{"formula": "cubic HgMg3Te4", "sg": "P-43m", "xc": "r²SCAN", "change of the gap with temperature near 300 K at a fixed lattice, with r2SCAN's phonons [meV/K]": -0.512}
{"formula": "cubic BAs", "sg": "F-43m", "xc": "r²SCAN", "change of the gap with temperature near 300 K at a fixed lattice, with r2SCAN's phonons [meV/K]": -0.176}
{"formula": "tetragonal AlZn2CuSe4", "sg": "I-42m", "xc": "r²SCAN", "change of the gap with temperature near 300 K at a fixed lattice, with r2SCAN's phonons [meV/K]": -0.241}